Computed values

DFT-r2SCAN gives Na3BN2 (P21/c) a bulk elastic modulus of 51 GPa. DFT-r2SCAN predicts that pyrite-type manganese ditelluride has a bulk elastic modulus of 42 GPa. In the lab, it shows a bulk modulus of 32.4 GPa (pyrite). DFT-r2SCAN predicts that antiperovskite Ti3TlC has a bulk elastic modulus of 155 GPa. DFT-r2SCAN predicts that Ba3WN4 (Pbca, #61) has a bulk elastic modulus of 49 GPa. DFT-r2SCAN predicts that magnesium nitride chloride (R-3m, #166) has a bulk elastic modulus of 89 GPa. r²SCAN+rVV10 gives Sn3Se4 (Pbam) a bulk elastic modulus of 26 GPa. DFT-r2SCAN predicts that Ba4Nb2O9 (P321) has a bulk elastic modulus of 80 GPa. DFT-r2SCAN gives hexagonal perovskite cesium magnesium trichloride a bulk elastic modulus of 17 GPa.